Simulation summary

B3LYP-D4/C-PCM run on third activated complex of the reaction in which HF splits the silicon–oxygen bond of Si(OH)₃-OSiH₃ (a cluster mimicking SiO₂) in aqueous solution, 4 further explicit waters, etchant at 1 mol/L, associative path; at this point: Si-O breaks finished: Si(central)–O(leaving) bond length = 2.183 angstrom, imaginary-mode frequency νi (magnitude) = 114 cm-1
r²SCAN run on ZrAl in Cmcm, Zr_Al–V_Al defect complex (remark: this method missed its lab check on diffusion in compounds; uses lower magnetic states in which it wasn't relaxed) finished: effective defect formation energy in the stoichiometric compound at 300 °C = 3.19 eV
HSE06 on r2SCAN geometries run on In₂O₃ (amorphous), In atom (bonded to 6 O at 2.06 to 2.40 Å), sample 4, generated by quenching, no defect introduced (remark: such values missed their lab check, which had only other elements; a learned potential made the glass; the sign means little, as η is near 1) finished: ¹¹⁵In NQCC (C_Q) = 255 MHz
ωB97M-V//r2SCAN+rVV10 run on amorphous SiO₂ surface with an OH density of 4.1 nm⁻², reaction [C4H10O3P]* + Mo(CO)6 → [C4H10O3P]Mo(CO)5* + CO at a full inhibitor layer of butylphosphonic acid (bound by BuPO3H2 + OH* → PC4H10O3* + H2O; 3.4 per nm²), 1.45 nm² supercell (remark: not checked against measurements; one patch of a glass that a learned potential made; the slab has a lower form) finished: reaction energy from the separated reactants to the adsorbed products = 0.21 eV
RPBE//rev-vdW-DF2 run on Mo(CH3C(CH2)(CH3)N)((CH3)3CN)(N(CH3)2)2 adsorbed on Si-terminated hexagonal MoSi2(10-11) (remark: the same calculation in rev-vdW-DF2 missed its lab check; some starts fell apart, so it may be short-lived) finished: ΔEf [Mo(s), CH₄(g), NH₃(g), H₂(g) reference] = 14.29 eV
r²SCAN run on Ir in Fm3̄m, unsupported Ø 1.23 nm nanowire with [100] axial orientation, made, 32 atoms/cell, 300 K, I ∥ wire axis, site-projected within atomic spheres finished: ballistic conductance projected onto the under-coordinated atoms, normalised to the total = 74.0 %
r²SCAN run on an extra Si atom in amorphous Ta2N, relaxed from the largest voids, mean over sites (remark: a learned potential made the glass) finished: Bader charge of Si at the saddle point of the lowest-barrier hop = 0.28 e, Bader atomic volume of Si at the saddle point of the lowest-barrier jump = 13.5 Å3, Si magnetic moment at the saddle point of the easiest hop = 0.0 μ_B, dNN(Si) at the saddle point of the lowest-barrier hop = 1.79 angstrom
rev-vdW-DF2 run on the reaction COOH* → CO* + OH* on Al/Ir-terminated IrAl(110) (remark: this method missed its lab check) finished: energy barrier for the surface reaction from the adsorbed initial state = 0.78 eV
transition-state theory on rev-vdW-DF2//r2SCAN+rVV10 (no better than guessing on published processes) run on bare TiN(100) surface relative to an amorphous Si₃N₄ surface with NH₂ and NH densities of 4.3 and 4.3 nm⁻², initial uptake of bis(ethylcyclopentadienyl)ruthenium after the inhibitor 1,2,4-triazole (100 Pa; a layer with a one-molecule gap in each cell wherever it stays), precursor partial pressure 10 Pa (remark: this method missed its lab check on sticking probabilities; first steps on ideal surfaces, not a film's selectivity; one patch of a glass that a learned potential made; the slab has a lower form; this approach missed its lab check on selectivity; uptake on Si3N4 is rough; uptake on TiN(100) may be too low) finished: log10 of the uptake rate on TiN(100) over that on Si₃N₄ at 150 °C = -39.9, log10 of the uptake rate on TiN(100) over that on Si₃N₄ at 250 °C = -32.2, log10 of the uptake rate on TiN(100) over that on Si₃N₄ at 350 °C = -26.9
ωB97X-D3(BJ) run on gaseous MoCpMe(CO)⁻, doublet, anion of: carbonyl(cyclopentadienyl)(methyl)molybdenum finished: zero-point energy = 3.456 eV
RPBE ΔSCF on r2SCAN+rVV10 geometries run on clean, distorted cubic TaN(100) surface, F atom (bonded to Ta of the surface; F-surface Ta 1.91 Å; one of 2 alike) of reacted NF3 (split into N (on Ta) and 3 × F (on Ta)), areal coverage of 0.65 per square nanometer (remark: not checked against measurements; the thin slab distorts; the surface is metastable, as it has a lower form; the slab is probably too thin, so it may be 0.4 eV off; other products may be lower) finished: F 1s XPS chemical shift referenced to F bonded to N in the free NF₃ molecule after addition of the adsorbate-free surface's work function = -7.30 eV
B2GP-PLYP-D3(BJ)//ωB97X-D3(BJ) run on gaseous FeI3, name: iron triiodide (remark: not checked against measurements) finished: IP_vert = 8.95 eV, adiabatic IP (cation undergoes rearrangement) = 8.95 eV, electron affinity E(optimized neutral) − E(optimized anion) = 4.20 eV